Calculated properties

Formula; Symmetry; System; Theory; Remark; Result
rutile-type MgH2; -; -1% [110] uniaxial strain; AM05; -; "energy relative to the unstrained cell 0.308 meV/atom; uniaxial stress, positive in tension -0.973 GPa"
ordered Si0.5Ge0.5; No. 187; (10-10) in-plane biaxial strain of -3.6%; rSCAN; -; "energy relative to the unstrained cell 38.09 meV/atom; mean in-plane stress, positive in tension -8.148 GPa"
CsCl-type MgAg; -; (110) in-plane biaxial strain of +1.6%; PBEsol; doubtful; energy relative to the unstrained cell 3.930 meV/atom
low quartz (SiO2); -; uniaxially strained by +3.6% along [0001], zero transverse strain; BKS (force field); -; "energy relative to the unstrained cell 5.120 meV/atom; uniaxial stress, positive in tension 3.439 GPa"
chalcopyrite NaPN2; -; (001) in-plane biaxial strain of +4.5%; PET-OMAD-S (machine-learned potential); -; "energy relative to the unstrained cell 27.41 meV/atom; mean in-plane stress, positive in tension 8.941 GPa"
zinc-blende GaAs; F-43m; -1.5% biaxial strain in the (111) plane; PET-OMat-S (machine-learned potential); -; "energy relative to the unstrained cell 4.694 meV/atom; mean in-plane stress, positive in tension -2.191 GPa"
rock-salt PbTe; No. 225; +1.5% biaxial strain parallel to (001), zero out-of-plane strain; GFN1-xTB (tight binding); -; "energy relative to the unstrained cell 12.48 meV/atom; mean in-plane stress, positive in tension 4.227 GPa"
zinc-blende ZnO; -; +1% [001] uniaxial strain; Tersoff (force field); -; "energy relative to the unstrained cell 0.419 meV/atom; uniaxial stress, positive in tension 1.198 GPa"